- MgPt2Ge [P63/mmc], slab: large: RPBE (remark: +1.13 eV on another face) hydrogen adsorption energy minus sulfur adsorption energy calculated with the RPBE functional 0.87 eV
- AsNbTc2 [#225]: RPBE (remark: +2.08 eV on another face) hydrogen adsorption energy minus sulfur adsorption energy calculated with the RPBE functional 2.34 eV
- PdSiSr [#198]: RPBE (remark: +1.42 eV on another face) hydrogen adsorption energy minus sulfur adsorption energy calculated with the RPBE functional 1.78 eV